DFT results

Within TM, Mg2ScPd (space group Cmcm) is found to have a DOS within ~0.4 eV of E_F of 0.636 states/eV per atom. Pd3NiZn2 (space group Cmmm) was studied in PET-OMat-S (machine-learned potential), where its volume equals 14.0 Å^3/atom. Cu10AlZn3Ga2 (space group No. 38) was studied in DFT-PBEsol, where its DOS within ~0.4 eV of E_F equals 0.258 states/eV per atom. Within DFT-r2SCAN, LaCrCl2F4 (space group No. 139) is found to have a heat of formation of -3.15 eV per atom. Br substituting for O (site 3 of 3) in Ba2WO3F4 (space group Cc) (1 in 12) was studied in DFT-PBEsol, where its net magnetic moment of the simulation cell (spin only) equals 1 μB and its maximum spin magnetic moment on a single atom equals 0.167 μB. CoNi2Al4 (space group No. 12) was studied in DFT-r2SCAN, where its shortest interatomic distance d_min equals 2.394 Å. A neutral Sn vacancy in a sheet of InSnSe3 (30-atom cell) was studied in DFT-HSE06 (remark: doubtful: the run may have ended in a false, metastable or unconverged electronic or spin state), where its theoretical widest gap in the density of states around E_F equals 1.502 eV and its theoretical HOMO-LUMO gap equals 0.000 eV. Within DFT-PBEsol, the (11-20) surface of BaAuSn (space group P-6m2) (7.3 Å film) is found to have a theoretical bandgap of 0.00 eV.